Simulation summary

- C-type yttrium oxide, (Al_Y–Si_Y) defect complex, charge +1, on the Y site with 6 O at 2.28 Å and the Y site with 6 O at 2.25 to 2.33 Å, atom: Si with 4 O at 1.66 to 1.69 Å, part of the defect: r2SCAN ΔSCF (remark: such values missed their lab check; the frozen core may make Si's shifts 10 to 20% too large) Si 2p core-level shift with respect to Si_Y in the +1 charge state -0.18 eV, initial-state component of the Si 2p XPS chemical shift, referenced to silicon substituting for yttrium in the +1 charge state -0.20 eV, final-state relaxation contribution to the Si 2p BE shift (reference: Si on the Y sublattice at charge +1) 0.02 eV
- interface model of orthorhombic Hf0.5Zr0.5O2(100) on a-SiO2, Si atom (bonded to 3 O at 1.74 to 1.93 Å; 3.2 Å from the defect's centre; 1.1 Å into the amorphous SiO2 from the interface) at an O vacancy with 2 La in place of Hf and Zr beside it (charge -2; 0.8 Å into the orthorhombic Hf0.5Zr0.5O2 from the interface) in a stack: HSE06 ΔSCF (remark: atoms' shifts narrowly missed their lab check; one small model of the interface; the alloy is an ordered stand-in; the frozen core made Si's shifts 12% too large in test molecules) defect-induced shift in the Si 2p binding energy of the same atom -2.27 eV